First-principles data

Formula & Space group & Case & Method & Result \\
\hline
PdPt7 & Fm-3m & 6 GPa & PBEsol+DMFT & maximum PM-phase persistent d-shell moment 0.097 Bohr magnetons; largest instantaneous d-shell moment m_inst 0.756 Bohr magnetons; quasiparticle mass renormalisation 1.018 \\
Au2V & Cmcm & ε_[100] = -3%, uniaxial & PBEsol+DMFT & maximum PM-phase persistent d-shell moment 2.136 Bohr magnetons; largest instantaneous d-shell moment m_inst 2.697 Bohr magnetons \\
AuCuNi2Te8 & C2/m & - & PBEsol+DMFT & maximum PM-phase persistent d-shell moment 0.107 Bohr magnetons; largest instantaneous d-shell moment m_inst 1.015 Bohr magnetons; quasiparticle mass renormalisation 1.105 \\
SrCaCo4C4 & I422 & - & PBEsol+DMFT & maximum PM-phase persistent d-shell moment 0.135 Bohr magnetons; largest instantaneous d-shell moment m_inst 1.410 Bohr magnetons; quasiparticle mass renormalisation 1.214 \\
Mg2MnSe3 & Imm2 & - & PBEsol+DMFT & maximum PM-phase persistent d-shell moment 4.806 Bohr magnetons; largest instantaneous d-shell moment m_inst 4.826 Bohr magnetons \\
NbMnSr2O6 & I4/m & - & PBEsol+DMFT & maximum PM-phase persistent d-shell moment 3.862 Bohr magnetons; largest instantaneous d-shell moment m_inst 3.947 Bohr magnetons \\
AgPd4Mn & P-1 & - & PBEsol+DMFT & maximum PM-phase persistent d-shell moment 4.080 Bohr magnetons; largest instantaneous d-shell moment m_inst 4.157 Bohr magnetons \\
Ti2Cl3Br3 & Amm2 & +3% biaxial strain in the (010) plane & PBEsol+DMFT & maximum PM-phase persistent d-shell moment 0.626 Bohr magnetons; largest instantaneous d-shell moment m_inst 1.447 Bohr magnetons; quasiparticle mass renormalisation 1.779 \\
GaNiKF6 & P312 & - & PBEsol+DMFT & maximum PM-phase persistent d-shell moment 1.932 Bohr magnetons; largest instantaneous d-shell moment m_inst 1.949 Bohr magnetons \\
NiPd2Co5 & R3m & - & PBEsol+DMFT & maximum PM-phase persistent d-shell moment 1.188 Bohr magnetons; largest instantaneous d-shell moment m_inst 1.758 Bohr magnetons; quasiparticle mass renormalisation 2.688 \\
ZrNb4C4 & I4/m & - & PBEsol+DMFT & maximum PM-phase persistent d-shell moment 0.062 Bohr magnetons; largest instantaneous d-shell moment m_inst 1.662 Bohr magnetons; quasiparticle mass renormalisation 1.048 \\
MnCaBaO4 & I4mm & ε_[001] = +1%, uniaxial & PBEsol+DMFT & maximum PM-phase persistent d-shell moment 2.921 Bohr magnetons; largest instantaneous d-shell moment m_inst 3.130 Bohr magnetons \\